Calculated properties

According to DFT-PBEsol, randomly distributed Mo vacancies in tetragonal dimolybdenum nitride in I4<sub>1</sub>/amd, tetragonal (12.0 per 100 lattice sites, or 18% of the Mo sites) (remark: the perfect host distorts too; even the perfect host changes shape in PBEsol, so it may not keep this structure) has a shortest distance from N to the nearest N of 2.56 Å, a shortest distance from N to the nearest Mo of 1.84 Å and a shortest distance from Mo to the nearest Mo of 2.53 Å.

At the DFT-PBEsol level, N atoms dispersed at random in the lattice interstices of hexagonal cobalt in P6<sub>3</sub>/mmc, hexagonal (6.2 per 100 lattice sites, begun with parallel moments) shows a shortest distance from N to the nearest N of 2.53 Å, a shortest distance from N to the nearest Co of 1.79 Å and a shortest distance from Co to the nearest Co of 2.33 Å.

According to DFT-PBEsol, amorphous Ti36W54N10 (melt-quenched) (remark: its elements have begun to separate, so it may depend on the cell's size; a learned potential made the glass) has a shortest distance from N to the nearest N of 2.52 Å, a shortest distance from N to the nearest Ti of 1.91 Å, a shortest distance from N to the nearest W of 1.99 Å, a shortest distance from Ti to the nearest Ti of 2.42 Å, a shortest distance from Ti to the nearest W of 2.39 Å and a shortest distance from W to the nearest W of 2.40 Å.

According to DFT-PBEsol, random substitution of carbon by nitrogen in hexagonal tungsten carbide in P-6m2, hexagonal (2.9 per 100 lattice sites, or 6% of the C sites) has a shortest distance from N to the nearest N of 4.03 Å, a shortest distance from N to the nearest C of 2.81 Å, a shortest distance from N to the nearest W of 2.18 Å, a shortest distance from C to the nearest C of 2.81 Å, a shortest distance from C to the nearest W of 2.17 Å and a shortest distance from W to the nearest W of 2.82 Å.

According to DFT-PBEsol, amorphous TiN (melt-quenched) (remark: one sample is partly crystalline; a learned potential made the glass) has a shortest distance from N to the nearest N of 2.43 Å, a shortest distance from N to the nearest Ti of 1.83 Å and a shortest distance from Ti to the nearest Ti of 2.56 Å.

At the DFT-PBEsol level, randomly placed interstitial N atoms in Ir in Fm-3m (12.0 per 100 lattice sites) shows a shortest distance from N to the nearest N of 2.60 Å, a shortest distance from N to the nearest Ir of 1.86 Å and a shortest distance from Ir to the nearest Ir of 2.50 Å.

According to DFT-PBEsol, randomly placed interstitial N atoms in MoSi2 in I4/mmm (5.8 per 100 lattice sites) has a shortest distance from N to the nearest N of 2.46 Å, a shortest distance from N to the nearest Mo of 2.00 Å, a shortest distance from N to the nearest Si of 1.69 Å, a shortest distance from Mo to the nearest Mo of 2.91 Å, a shortest distance from Mo to the nearest Si of 2.32 Å and a shortest distance from Si to the nearest Si of 2.39 Å.

At the DFT-PBEsol level, N atoms dispersed at random in the lattice interstices of tetragonal copper dialuminide in I4/mcm, tetragonal (6.2 per 100 lattice sites) shows a shortest distance from N to the nearest N of 4.29 Å, a shortest distance from N to the nearest Cu of 3.01 Å, a shortest distance from N to the nearest Al of 1.86 Å, a shortest distance from Cu to the nearest Cu of 2.34 Å, a shortest distance from Cu to the nearest Al of 2.46 Å and a shortest distance from Al to the nearest Al of 2.62 Å.

According to DFT-PBEsol, randomly distributed N vacancies in trigonal ditantalum nitride in P-3m1, trigonal (12.1 per 100 lattice sites, or 36% of the N sites) (remark: a cell changed shape, which a film might not allow) has a shortest distance from N to the nearest N of 2.91 Å, a shortest distance from N to the nearest Ta of 2.04 Å and a shortest distance from Ta to the nearest Ta of 2.68 Å.

According to DFT-PBEsol, amorphous W45B30N25 (melt-quenched) (remark: some light atoms bonded to each other; a learned potential made the glass) has a shortest distance from N to the nearest N of 2.33 Å, a shortest distance from N to the nearest B of 1.41 Å, a shortest distance from N to the nearest W of 1.86 Å, a shortest distance from B to the nearest B of 1.62 Å, a shortest distance from B to the nearest W of 2.06 Å and a shortest distance from W to the nearest W of 2.50 Å.

According to DFT-PBEsol, randomly distributed W vacancies in tetragonal ditungsten nitride in I4<sub>1</sub>/amd, tetragonal (12.0 per 100 lattice sites, or 18% of the W sites) has a shortest distance from N to the nearest N of 2.53 Å, a shortest distance from N to the nearest W of 1.80 Å and a shortest distance from W to the nearest W of 2.53 Å.